With r2SCAN+rVV10, we obtain for the etch step (*O)3SiF + CF4(g) → (*O)2SiF2 + *OCF3 (CF4 breaking the Si-O back bond) on amorphous SiO₂ surface with 4.1 fluorine atoms per square nanometer (at the silicon atom that originally has one 1.56 Å Si-F bond and 1.61, 1.62 and 1.64 Å Si-O bonds, losing the 1.64 Å bond, 1.45 nm² per cell) (remark: one patch of a glass that a learned potential made; one site of one small amorphous model; the surface is metastable, as it has a lower form) a length of the new silicon–fluorine bond in the reaction product of 1.57 angstrom and a length of the new oxygen–carbon bond in the reaction product of 1.34 angstrom.